{"formula": "KCuAm2Se4", "sg": "#63", "xc": "r²SCAN+rVV10", "n(K 3p) per atom summed over filled states": 6.0, "DOS-weighted average of E − E_F over occupied K 3p states [eV]": -13.84, "n(Cu 3d) per atom summed over filled states": 9.7, "DOS-weighted average of E − E_F over occupied Cu 3d states [eV]": -2.27, "n(Am 6d) per atom summed over filled states": 2.0, "n(Am 5f) per atom summed over filled states": 6.5}
{"formula": "Pa2H2SeS", "sg": "#164", "xc": "r2SCAN", "n(Pa 6d) per atom summed over filled states": 2.5, "n(Pa 5f) per atom summed over filled states": 2.0, "DOS-weighted average of E − E_F over occupied Pa 5f states [eV]": -0.98, "n(H 1s) per atom summed over filled states": 1.0, "DOS-weighted average of E − E_F over occupied H 1s states [eV]": -5.10, "n(Se 4p) per atom summed over filled states": 4.3}
{"formula": "Mo2C", "sg": "P-31m", "xc": "r2SCAN", "n(Mo 4d) per atom summed over filled states": 5.1, "DOS-weighted average of E − E_F over occupied Mo 4d states [eV]": -3.42, "n(C 2p) per atom summed over filled states": 3.2, "DOS-weighted average of E − E_F over occupied C 2p states [eV]": -5.47}
{"formula": "V2MoCr3", "sg": "#65", "xc": "r2SCAN", "n(V 3d) per atom summed over filled states": 3.9, "DOS-weighted average of E − E_F over occupied V 3d states [eV]": -1.56, "n(Mo 4d) per atom summed over filled states": 5.3, "DOS-weighted average of E − E_F over occupied Mo 4d states [eV]": -2.59, "n(Cr 3d) per atom summed over filled states": 5.2, "DOS-weighted average of E − E_F over occupied Cr 3d states [eV]": -1.71}
{"formula": "BaAg3As2", "sg": "#12", "xc": "r2SCAN", "n(Ba 5p) per atom summed over filled states": 6.0, "DOS-weighted average of E − E_F over occupied Ba 5p states [eV]": -13.75, "n(Ag 4d) per atom summed over filled states": 9.9, "DOS-weighted average of E − E_F over occupied Ag 4d states [eV]": -4.83, "n(As 4s) per atom summed over filled states": 1.8, "DOS-weighted average of E − E_F over occupied As 4s states [eV]": -10.94}
{"formula": "Na3CoMn3S8", "sg": "R-3m", "xc": "r2SCAN", "n(Co 3d) per atom summed over filled states": 7.6, "DOS-weighted average of E − E_F over occupied Co 3d states [eV]": -1.97, "n(Mn 3d) per atom summed over filled states": 5.2, "DOS-weighted average of E − E_F over occupied Mn 3d states [eV]": -3.67, "n(S 3p) per atom summed over filled states": 4.8, "DOS-weighted average of E − E_F over occupied S 3p states [eV]": -3.46}
{"formula": "C26H36Br2N4O6", "sg": "#2", "xc": "r²SCAN+rVV10", "n(C 2p) per atom summed over filled states": 2.8, "occupied C 2p band centre relative to the VBM [eV]": -4.76, "n(H 1s) per atom summed over filled states": 0.7, "occupied H 1s band centre relative to the VBM [eV]": -5.11, "n(O 2p) per atom summed over filled states": 4.7, "occupied O 2p band centre relative to the VBM [eV]": -3.64}
{"formula": "Sr2RhIr3Sn4", "sg": "#115", "xc": "r2SCAN", "n(Sn 5p) per atom summed over filled states": 2.8, "DOS-weighted average of E − E_F over occupied Sn 5p states [eV]": -3.42}